First-principles data

formula	space group	system	functional	remark	result
outward diffusion of N at the Ir(111) surface	-	the most weakly bound atom of an adsorbed layer of 5.2 N atoms/nm² (3 per cell), with the others left on the surface, from its most stable site 2.15 to 4.3 Å deep to that up to 2.15 Å deep	RPBE + harmonic transition-state theory on rescaled rev-vdW-DF2 geometries and vibrations	not checked against measurements	log₁₀ rate constant (s⁻¹) at 200 °C -7.7; log₁₀ rate constant (s⁻¹) at 300 °C -4.1; log₁₀ rate constant (s⁻¹) at 400 °C -1.5
β-Si3N4(0001) slab capped with 6.0 OH/nm² and 6.0 NH/nm²	-	etch step (*N)2(*NH)Si(OH) + HF(g) → (*N)(*NH)SiF(OH) + *NH (HF breaking the Si-N back bond (to *N), with a neighbouring group of the surface as the proton's relay), A_cell = 1.50 nm²	HSE06-D3(BJ)//r2SCAN+rVV10 with a CCSD(T) cluster correction	r2SCAN+rVV10 missed its lab check on barriers; the surface is metastable, as it has a lower form	forward barrier from the adsorbed state 1.63 eV; ΔETS vs. isolated reactants 1.17 eV; reverse activation barrier measured from an intermediate state 0.95 eV; overall energy barrier (largest rise from any state to a later one) 1.63 eV
the gas-phase dissociative electron attachment e⁻ + SnCl(NMe2) → SnCl + NMe2⁻	-	-	ωB97M-V//ωB97X-D3(BJ)	not checked against measurements	thermodynamic energy threshold E_thr at 0 K 2.26 eV
trimethylsilylated α-cristobalite SiO2(101) (2.4 OSiMe3/nm², 2.4 OH/nm²)	-	Al atom (bonded to 3 C, and to O of the surface) of intact adsorbed AlMe3, adsorbate coverage of 0.61 per nm²	PBEsol ΔSCF on r2SCAN+rVV10 geometries	not checked against measurements; one of several forms of this termination	core-level shift (CLS) of Al 2p3/2 relative to aluminum coordinated to 3 C in the free AlMe3 molecule -2.19 eV
dissociation of PtS2⁻ into PtS⁻ and S in the gas phase	-	-	ωB97M-V//ωB97X-D3(BJ)	not checked against measurements; spin-contaminated	fragmentation energy at 0 K 4.29 eV
the reaction NH3* → NH2* + H* on Mo(110) precovered with 7.1 F per nm²	-	1.12 nm² cell	harmonic transition-state theory on rev-vdW-DF2	this method missed its lab check on clean surfaces' barriers; the barrier may be too high, as the path starts above the reactants' lowest state; the layer rearranges into a higher form than its reference, and a lower one may exist; any barrier to entering the layer is left out	common logarithm of the reaction probability per surface collision from the gas phase at 300 °C, layer blocking not included -1.8
[MoO(OH)4]- (solvent: water)	-	distorted square pyramidal, doublet	B3LYP-D4/C-PCM with no outer waters	-	distance from the most positive H to its bonded O atom 0.971 Å; zero-point energy (ZPE) 145.7 kJ/mol; number of atoms directly bonded to the molybdenum atom 5
the gas-phase reaction ReCp(C2H4)(CO)2 → ReCp(CO)2 + C2H4	-	-	a collision-limit estimate on CCSD(T)//PBE0-D3(BJ)	not checked against measurements	maximum possible log10 k∞ at 200 °C, k∞ in s⁻¹ -5.2; maximum possible log10 k∞ at 300 °C, k∞ in s⁻¹ -1.1; maximum possible log10 k∞ at 400 °C, k∞ in s⁻¹ 1.8
gas-phase reaction Ta(OEt)5 + H2O → Ta(OH)(OEt)4 + EtOH	-	-	ωB97M-V//PBE0-D3(BJ)	not checked against measurements; the saddle lies below the separated products; the reactants first form a complex; the barrier from the reactants' complex may be much higher	one-step enthalpic barrier at 298 K, measured from the isolated reactants -17.9 kJ/mol; one-step Gibbs free energy barrier at 298 K and 1 bar relative to the separated reactants 33 kJ/mol; one-step Gibbs free energy barrier at 500 K and 1 bar relative to the separated reactants 66 kJ/mol; one-step Gibbs free energy barrier at 700 K and 1 bar relative to the separated reactants 99 kJ/mol
bare Co(0001) surface	-	S atom (in C6H5S; bonded to C, and to 2 Co of the surface) of reacted PhSH (split into C6H5S (on Co) and H (on Co)), adsorbate coverage of 1.19 per nm²	r2SCAN ΔSCF on r2SCAN+rVV10 geometries	not checked against measurements; other products may be lower	core-level S 2p3/2 binding-energy shift (relative to S bonded to H and C in gaseous PhSH, after adding the adsorbate-free surface's work function) -2.10 eV; initial-state part of the S 2p3/2 shift (relative to S bonded to H and C in gaseous PhSH, after adding the adsorbate-free surface's work function) 1.17 eV; final-state (screening) part of the S 2p3/2 shift (relative to S bonded to H and C in gaseous PhSH, after adding the adsorbate-free surface's work function) -3.27 eV
Ga2O3 (amorphous)	-	O atom (bonded to 3 Ga at 1.83 to 1.96 Å), quenched sample no. 3, free of defects	HSE06 on r2SCAN geometries	such values missed their lab check; a learned potential made the glass	nuclear quadrupole coupling constant C_Q of ¹⁷O 5.87 MHz
amorphous TiO2 with 4.1 OH per nm²	-	reaction [C6H6N]* + MoO2Cl2 → Cl* + [C6H6N]MoO2Cl at a full inhibitor layer of aniline (bound by aniline + OH* → C6H6N* + H2O; 2.7 per nm²), less one molecule per cell,, 1.46 nm² cell	r2SCAN+rVV10	not checked against measurements; one patch of a glass that a learned potential made; the separated products may be too high	reaction energy from the separated reactants to the separated products -0.27 eV
elementary step Me-amd_ads + H2O_ads → HMe-amd_ads + OH_ads on the (111) facet of Cu	-	HMe-amd: N,N'-dimethylacetamidine, Me-amd: N,N'-dimethylacetamidinate	r2SCAN+rVV10//rev-vdW-DF2	the same calculation in rev-vdW-DF2 missed its lab check	ΔE‡ from the separately adsorbed reactants 0.05 eV
amorphous oxide with a metal composition of In:Ga:Zn = 1:2:1	-	Ga atom (neighbours O at 1.83, 1.83, 1.88 and 1.89 Å; nearest metal In at 2.99 Å; 4.7 Å from the defect) at an O vacancy (charge +1; the missing O was bonded to 1 In and 2 Ga; nearest metals Ga at 1.7 Å, In at 2.7 Å, Ga at 2.9 Å, Ga at 3.0 Å and Zn at 3.1 Å)	r²SCAN	not checked against measurements; a learned potential made the glass; this method's Ga and In couplings were 30 to 70% too small in two measured radicals; the isotropic part lacks core polarization; this form is never the stable one in HSE06	isotropic ⁶⁹Ga hyperfine interaction A_iso 56.4 MHz; smallest-magnitude principal component of the ⁶⁹Ga HFC tensor 54.0 MHz; intermediate-magnitude principal value of the ⁶⁹Ga hyperfine tensor 54.2 MHz; ⁶⁹Ga hyperfine tensor eigenvalue of greatest magnitude 61.0 MHz
ScAl3	Pm-3m	Mo_Sc at the (111) CTB, mirror twin	r2SCAN (VASP)	-	Bader charge of Mo at the site nearest the fault plane -1.4 e; d_min(Mo–Al) at the site closest to the fault plane 2.813 Å; off-center displacement of Mo at the site closest to the fault plane 0.00 Å; Q_Bader(Mo), far from the fault -1.4 e; shortest Mo–Al bond length far from the fault 2.835 Å; off-site shift Δr(Mo) at a site remote from the fault 0.00 Å
process CClBr3(g) + e⁻ → CBr3(g) + Cl⁺(g) + 2e⁻	-	-	ωB97M-V//ωB97X-D3(BJ)	-	thermodynamic energy threshold E_thr at 0 K 15.93 eV